{"formula": "Zn substituting for Al at the (112)[1-10] symmetric tilt grain boundary in θ-CuAl2", "case": "1.21 solute atoms per nm²", "xc": "r²SCAN", "remark": "may include another fault beside the boundary; a lower structure may exist", "shortest Zn-Cu distance [Å]": 2.48, "shortest Zn-Al distance [Å]": 2.69, "expansion normal to the boundary, relative to the clean one [Å]": -0.02}